Calculated properties

Q: What does PBEsol on rescaled r2SCAN geometries give for a suspended 0.95 nm diameter [001]-oriented nanowire of TiSi2 (No. 63) (Ti6Si12 per period, 18 atoms in total) (remark: this method missed its lab check on elements' work functions)?
A: The work function is 4.27 eV.

Q: What does r2SCAN+rVV10 give for an isolated slab with 5 metal-atom layers built from bulk antipolar Pbca Hf0.5Zr0.5O2 in the (211) orientation (indexing cell 10.0 × 5.2 × 5.1 Å, alternate-plane Hf/Zr order, substitution per face: 4 NH for O per 90 Å²) (remark: not checked against measurements; sensitive to the arrangement of H)?
A: The (d_1,2 − d_bulk)/d_bulk for cation planes numbered from the face with higher E_vac is -0.4 %, the (d_2,3 − d_bulk)/d_bulk for cation planes numbered from the face with higher E_vac is 0.2 %, the (d_3,4 − d_bulk)/d_bulk for cation planes numbered from the face with higher E_vac is 0.2 % and the (d_4,5 − d_bulk)/d_bulk for cation planes numbered from the face with higher E_vac is -0.3 %.

Q: What does r2SCAN molecular dynamics give for the recoil ejection of SiCl3 from the surface of clean Si(100)-p(2×2) buckled-dimer surface after addition of 13.5 Cl atoms per nm² (kick along the outward normal to the group SiCl3 as a whole, which has 1 Si-Si bond to the surface and whose Si lies 1.88 Å below the highest atom, 1.18 nm² cell at 0 K, one trajectory after a recoil of 3.445 eV, the departing fragment being the kicked atoms with any ligands that hung on them, less any that have broken away) (remark: may be off, as the trajectory didn't conserve energy well)?
A: The m_sph of the departing fragment at t = 532.43 fs is 0.11 μB, the m_sph of the departing fragment at t = 774.89 fs is 0.08 μB and the m_sph of the departing fragment at t = 890.15 fs is 0.09 μB.

Q: What does ωB97M-V/SMD//B3LYP-D4 give for the transition state in the aqueous cleavage of the Hf-N bond of HfF3-NHHf(OH)3 (a cluster model of the oxidised surface of a nitride of Hf) by acid hydrolysis with H3O⁺ (3 further explicit waters, etchant at 1 mol/L, hydrolysis; at this point: Hf-N breaks)?
A: The Wiberg bond order between the central Hf and the leaving N is 0.05, the IAO charge on the central Hf atom is 1.97 e and the IAO partial charge of the leaving nitrogen atom is -0.96 e.

Q: What does HSE06 ΔSCF on r2SCAN geometries give for Sn on Ge's site next to interstitial Li in diamond-cubic Ge (Fd-3m) (at the measured lattice, charge +1, atom: Sn with 4 Ge at 2.57 to 2.63 Å and 1 Li at 2.89 Å, part of the defect) (remark: such values missed their lab check, which had only other elements; one k-point can split like atoms by about 0.3 eV)?
A: The Sn 3d BE shift referenced to the tin-on-germanium defect with charge 0 is 0.30 eV.

Task: estimate the RPBE on rescaled rev-vdW-DF2 geometries result for substitutional Zr on one Si site 5.1 Å below the Si-terminated PtSi(011) surface (crystal axes b, a, c in order of increasing length) (remark: the same calculation in rev-vdW-DF2 missed its lab check on pure metals).
Answer: formation energy of substitutional Zr on the Si site (referenced to the elemental solids) 0.29 eV

Q: What does r2SCAN+rVV10 give for the etch step F2(g) → F (on a further H) + F (on a further N), with the surface's N-H parted, which frees HF (the first reaction of F2 near the Si-N back bond of (*N)3SiF) on amorphous Si3N4 surface with 4.3 F/nm² and 4.3 NH/nm² (near the site: one N that starts bonded to Si at 1.74, Si at 1.77 and Si at 1.79 Å, 1.16 nm² cell) (remark: its edge-sharing tetrahedra may be unusually reactive; one patch of a glass that a learned potential made; one site of one small amorphous model; the surface is metastable, as it has a lower form)?
A: The ΔZPE of reaction, from isolated reactants to product is 0.06 eV.

Q: What does r2SCAN+rVV10 give for Mg/Mo co-substituted Pca2₁ ZrO2 (Mg on 6.25% of cation sites, Mo on 6.25% of cation sites) (relaxed lattice parameters and positions (zero stress), one Zr28Mg2Mo2O64 SQS, no configurational averaging)?
A: The average Bader charge of Mg is 1.77 e, the average Bader charge of Zr is 2.69 e, the average Bader charge of Mo is 2.85 e and the average Bader charge of O is -1.32 e.

Task: estimate the HSE06 ΔSCF on r2SCAN+rVV10 geometries result for a C atom (bonded to H and 3 F) of intact adsorbed CHF3 on hydroxylated monoclinic ZrO2(-111), with 4.5 bridging OH per nm² (coverage 0.75 per nm²) (remark: not checked against measurements; less sure, as electrons probably drifted into a level that the hole pulls down).
Answer: C 1s core-electron binding energy shift (ΔCEBE) from C attached to H and 3 F in gaseous CHF3 -1.43 eV

Task: estimate the PBEsol on HSE06 geometries result for a defect pair of substitutional manganese on the gallium site and substitutional oxygen on the nitrogen site in wurtzite GaN (charge +1, spin 2, about Cs symmetry, nucleus: Mn with 3 N at 1.93 to 1.94 Å and 1 O at 2.15 Å, part of the defect and with the most spin) (remark: transition-metal guests' couplings missed their lab check; the orbital term is left out, and may be large).
Answer: A_iso(⁵⁵Mn) -52.8 MHz and ⁵⁵Mn dipolar HFC constant (A∥ − A_iso)/2 22.0 MHz

Q: What does rev-vdW-DF2 give for the reaction Zn(iPr-amd)(C2H5)* → Zn(iPr-amd)* + C2H5* on Co(0001) (iPr-amd: N,N'-diisopropylacetamidinate) (remark: this method puts whole depositions too far uphill)?
A: The reaction energy with each species adsorbed separately is -0.22 eV.

Q: What does r2SCAN+rVV10 give for one N2 molecule in GeSe in the amorphous state (at one cell's bottleneck, in a ring of 11 Ge and 5 Se atoms, centred 1.8 Å from the nearest atom of the undisturbed glass, closest contact N to Se 2.88 Å) (remark: not checked against measurements; a learned potential made the glass; the top is approximate, as no saddle converged)?
A: The energy barrier for permeation from the gas phase to the highest saddle point on the most favourable path through the glass is 1.34 eV, the overall diffusion barrier along the optimal minimum-energy path (MEP) through the glass, referenced to the lowest-energy site is 1.12 eV and the ZPE correction to the permeation barrier is 0.04 eV.